Computed values

Within ωB97M-V/SMD//B3LYP-D4, H₃PO₄-assisted hydrolysis of the Si–N bond in the silicon nitride cluster model Si(OH)₃-NHSi(OH)₃ in aqueous solution (3 further explicit waters, etchant at 1 mol/L, associative path) (remark: this method missed its lab check) is found to have a ΔE_elec of the reactant complex vs. separated reactants of -58.3 kJ mol⁻¹, a ΔE‡_el (separated reactants → TS1, Si-O bond formation) of -40.3 kJ mol⁻¹, an electronic energy of INT (adduct) relative to infinitely separated reactants of -58.6 kJ mol⁻¹ and a ΔEel(separated reactants → product complex) of -119.5 kJ mol⁻¹.
the aqueous cleavage of the Ge-Ge bond of Ge(GeH3)(SiH3)(OH)-GeH3 (a cluster model of SiGe) by water (3 further explicit waters, in pure water, direct path with no adduct) was studied in ωB97M-V/SMD//B3LYP-D4 (remark: this method missed its lab check), where its ΔE_elec of the reactant complex vs. separated reactants equals -35.2 kJ mol⁻¹, its electronic energy of the transition state relative to the separated reactants (Ge-O forms, Ge-Ge breaks and H transfer) equals 100.5 kJ/mol and its ΔEel(separated reactants → product complex) equals -21.6 kJ mol⁻¹.
Within ωB97M-V/SMD//B3LYP-D4, F⁻-induced Si–Si bond scission in the silicon model cluster SiH₂(OH)–SiH₃ in water (3 further explicit waters, etchant at 1 mol/L, associative path) (remark: this method missed its lab check) is found to have a ΔE_elec of the reactant complex vs. separated reactants of -42.8 kJ mol⁻¹, a ΔE‡_el (separated reactants → TS1, Si-F bond formation) of -23.0 kJ mol⁻¹, an electronic energy of the first intermediate (adduct) relative to the separated reactants of -42.0 kJ mol⁻¹, a relative electronic energy of TS2 (Si–Si scission, separated reactants = 0) of -12.6 kJ mol⁻¹, an electronic energy of the bond-cleaved second intermediate (new substituent at the center) measured from the reactants at infinite separation of -14.7 kJ mol⁻¹ and a ΔE(TS3, H transfer) relative to isolated reactants of -8.0 kJ mol⁻¹.
the aqueous cleavage of the B-N bond of B(OH)2-NHBH2 (a cluster model of boron nitride) by H3PO4 (3 further explicit waters, etchant at 1 mol/L, associative path) was studied in ωB97M-V/SMD//B3LYP-D4 (remark: this method missed its lab check), where its ΔE_elec of the reactant complex vs. separated reactants equals -34.4 kJ mol⁻¹, its ΔE‡_el (separated reactants → TS1, B-O bond formation) equals -1.2 kJ mol⁻¹, its electronic energy of the first intermediate (adduct) relative to the separated reactants equals -8.8 kJ mol⁻¹, its ΔE_elec of the H-transfer transition state TS2 vs. separated reactants equals -5.1 kJ mol⁻¹, its Eel(INT2, adduct) − Eel(separated reactants) equals -18.0 kJ mol⁻¹ and its electronic energy of TS3 (4 H transfers) relative to the separated reactants equals 34.7 kJ mol⁻¹.
the wet-etch step in which aqueous OH⁻ breaks the Si-N bond of the SiBN cluster model Si(NH₂)₃-NHBH₂ (3 further explicit waters, etchant at 1 mol/L, associative path) was studied in ωB97M-V/SMD//B3LYP-D4 (remark: this method missed its lab check), where its ΔE_elec of the reactant complex vs. separated reactants equals -38.1 kJ mol⁻¹, its TS1 electronic energy relative to infinitely separated reactants (Si-O bond forming, H transferring) equals -7.9 kJ mol⁻¹, its electronic energy of INT (adduct) relative to infinitely separated reactants equals -53.0 kJ mol⁻¹, its electronic energy of the second transition state (Si–N bond breaking with hydrogen transfer) with respect to the isolated reactants equals -11.5 kJ mol⁻¹ and its ΔEel(separated reactants → product complex) equals -100.2 kJ mol⁻¹.
Within ωB97M-V/SMD//B3LYP-D4, the oxidation of the Si-Si bond in the silicon cluster model SiH₂(OH)-SiH₂SiH₃ by H₂O₂ in aqueous solution (3 further explicit waters, etchant at 1 mol/L, multistep oxidation) (remark: this method missed its lab check) is found to have a ΔE_elec of the reactant complex vs. separated reactants of -35.4 kJ mol⁻¹, a TS1 electronic energy relative to infinitely separated reactants (Si-O bond forming, H transferring) of 16.8 kJ mol⁻¹, an electronic energy of INT (adduct) relative to infinitely separated reactants of 11.6 kJ mol⁻¹, an electronic energy of the second transition state relative to the separated reactants (Si-O forms, Si-Si breaks, O-O breaks and H transfer) of 46.0 kJ/mol and a ΔEel(separated reactants → product complex) of -568.1 kJ mol⁻¹.
the silicon nitride wet-etch step in which H2O cleaves the Si-N bond of the model cluster Si(NH₂)₃-NH₂ in aqueous solution (3 further explicit waters, in pure water, associative path) was studied in ωB97M-V/SMD//B3LYP-D4 (remark: this method missed its lab check), where its ΔE_elec of the reactant complex vs. separated reactants equals -37.9 kJ mol⁻¹, its ΔE‡_el (separated reactants → TS1, Si-O bond formation) equals 27.3 kJ mol⁻¹, its electronic energy of the first intermediate (adduct) relative to the separated reactants equals -65.4 kJ mol⁻¹, its Eel(INT2, adduct) − Eel(separated reactants) equals -70.0 kJ mol⁻¹, its second-step (Si–N bond scission) transition-state electronic energy relative to the reactants at infinite separation equals -50.2 kJ mol⁻¹ and its ΔEel(separated reactants → product complex) equals -113.8 kJ mol⁻¹.
Within ωB97M-V/SMD//B3LYP-D4, the aqueous cleavage of the In-O bond of In(OH)2(H2O)-OIn(OH)2(H2O) (a cluster model of In2O3) by HBr (3 further explicit waters, etchant at 1 mol/L, its parts already together, a path on which the metal first binds the new group) (remark: this method missed its lab check; includes the metal's uptake of water; the metal may hold too few waters; forms with a further bridge, which can be much lower, were left out) is found to have a ΔE_elec of the reactant complex vs. separated reactants of -162.0 kJ mol⁻¹, a ΔE‡_el (separated reactants → TS1, In-Br bond formation) of -155.4 kJ mol⁻¹, a second-step (In–O bond scission) transition-state electronic energy relative to the reactants at infinite separation of -156.2 kJ mol⁻¹ and a ΔEel(separated reactants → product complex) of -157.6 kJ mol⁻¹.
Within ωB97M-V/SMD//B3LYP-D4, the aqueous cleavage of the Si-O bond of Si(OSiH3)2F-OSiH3 (a cluster model of SiO2) by NH2O⁻ (3 further explicit waters, etchant at 1 mol/L, associative path) (remark: this method missed its lab check) is found to have a ΔE_elec of the reactant complex vs. separated reactants of -50.7 kJ mol⁻¹, a TS1 electronic energy relative to infinitely separated reactants (Si-O bond forming, H transferring) of -29.1 kJ mol⁻¹, an electronic energy of the first intermediate (adduct) relative to the separated reactants of -118.9 kJ mol⁻¹, a second-transition-state electronic energy ΔE measured from the isolated reactants (Si–O bond making) of -73.3 kJ mol⁻¹, an Eel(INT2, adduct) − Eel(separated reactants) of -102.9 kJ mol⁻¹ and a ΔE(TS3, Si–O cleavage) relative to isolated reactants of -60.6 kJ mol⁻¹.
Within ωB97M-V/SMD//B3LYP-D4, the aqueous cleavage of the Si-O bond of Si(OH)3-OSiH3 (a cluster model of SiO2) by water (helped by acetic acid) (3 further explicit waters, etchant at 1 mol/L, associative path) (remark: this method missed its lab check) is found to have a ΔE_elec of the reactant complex vs. separated reactants of -53.4 kJ mol⁻¹, a ΔE‡_el (separated reactants → TS1, Si-O bond formation) of -7.8 kJ mol⁻¹, an electronic energy of the first intermediate (adduct) relative to the separated reactants of -19.6 kJ mol⁻¹, a ΔE_elec of the H-transfer transition state TS2 vs. separated reactants of 9.7 kJ mol⁻¹, an Eel(INT2, adduct) − Eel(separated reactants) of 4.0 kJ mol⁻¹ and a ΔE(TS3, H transfer) relative to isolated reactants of 8.7 kJ mol⁻¹.
the aqueous cleavage of the Si-Si bond of SiH2-SiH2 in the ring SiH2(SiH2)3 (a cluster model of amorphous silicon) by F⁻ (3 further explicit waters, etchant at 1 mol/L, associative path) was studied in ωB97M-V/SMD//B3LYP-D4 (remark: this method missed its lab check), where its ΔE_elec of the reactant complex vs. separated reactants equals -38.6 kJ mol⁻¹, its ΔE‡_el (separated reactants → TS1, Si-F bond formation) equals -15.7 kJ mol⁻¹, its electronic energy of the first intermediate (adduct) relative to the separated reactants equals -26.7 kJ mol⁻¹, its relative electronic energy of TS2 (Si–Si scission, separated reactants = 0) equals -22.0 kJ mol⁻¹, its electronic energy of the bond-cleaved second intermediate (new substituent at the center) measured from the reactants at infinite separation equals -38.3 kJ mol⁻¹ and its electronic energy of the third intermediate relative to the separated reactants (with the bond broken and a new group on the center) equals -35.4 kJ/mol.
the aqueous cleavage of the Si-N bond of Si(OH)-NH at a corner of the cage Si4(NH)6, whose other corners bear H (a cluster model of silicon nitride) by F⁻ (3 further explicit waters, etchant at 1 mol/L, associative path) was studied in ωB97M-V/SMD//B3LYP-D4 (remark: this method missed its lab check), where its ΔE_elec of the reactant complex vs. separated reactants equals -62.0 kJ mol⁻¹, its ΔE‡_el (separated reactants → TS1, Si-F bond formation) equals -34.9 kJ mol⁻¹, its electronic energy of the first intermediate (adduct) relative to the separated reactants equals -50.2 kJ mol⁻¹, its ΔE_elec of the H-transfer transition state TS2 vs. separated reactants equals -21.9 kJ mol⁻¹, its Eel(INT2, adduct) − Eel(separated reactants) equals -34.0 kJ mol⁻¹ and its ΔE(TS3, Si–N cleavage) relative to isolated reactants equals -27.7 kJ mol⁻¹.